Simulation summary

| formula | symmetry | method | volume [Å³ per atom] |
|---|---|---|---|
| K₂CuAs | Cmcm | r2SCAN | 27.7 |
| Ge₂Se₃ | P3̄1m | optB86b-vdW | 27.6 |